Calculated properties

Formula & Symmetry & System & Method & Remark & Result \\
\hline
cubic gallium arsenide (GaAs) & F4̄3m & N substituting for As at the As core of a 30° Shockley partial, Burgers vector 1/6⟨112⟩, line along ⟨110⟩, glide plane (111), core structure: glide set, with its core atoms paired along the line, one defect per 16.0 Å of line & r²SCAN & not checked against measurements; includes the potential of a charged line, which depends on the cell & Fermi level above the bulk VBM at which the defect at the core changes between charge states 0 and -2 0.41 eV \\
SiC & F-43m & interstitial H at the C core of the 30° Shockley partial, Burgers vector 1/6⟨112⟩, line along ⟨110⟩, glide plane (111), core structure: glide set, with its core atoms paired along the line, one defect per 12.3 Å of line & r²SCAN & not checked against measurements & Fermi level above the bulk VBM at which the defect at the core changes between charge states 0 and -1 1.30 eV; bulk defect level (+1/-1) above E_v 1.30 eV \\